DFT results

We ran DFT-PBE on monoclinic S8Ti5 in C2/m, No. 12 and found that its heat of formation is -1.41 eV per atom.